Crystal	Space group	System	Method	Remark	Isotropic ⁸⁷Sr hyperfine coupling a [MHz]	Axial ⁸⁷Sr hyperfine coupling b (A∥ = a + 2b) [MHz]
tetragonal strontium titanium oxide	I4/mcm	aluminum-on-titanium substitution (Al_{Ti}), charge 0, spin 1/2, about C1 symmetry, nucleus: Sr with 12 O at 2.65 to 2.86 Å, 2.79 Å from the atom with the most spin, mean of 2 alike	DFT-HSE06	this charge is never the stable one; some of the distortion may be the host's own; the isotropic part lacks core polarization	3.18	-0.29